DFT results

At the r2SCAN level, Ni₂Zr₃Lu₃ (No. 38) shows a maximum magnetic moment on an individual atom of 0.14 Bohr magnetons, a μ_0M_s of 0.10 T, an abs((N_↑ − N_↓)/(N_↑ + N_↓)) at E_F of 4 % and a ferromagnetic stabilization energy relative to the lowest competing magnetic order of 10.4 meV per magnetic atom. At the r2SCAN+rVV10 level, Ba5BeB2N6 (P4/mmm) shows a magnetization M of 0.0 μ_B/atom. According to r2SCAN+rVV10, GdSeI (No. 59) has a mean atomic volume of 36 Å^3/atom. At the r2SCAN level, SnInAgSeS₃ (No. 46) shows a compression modulus of 67 GPa.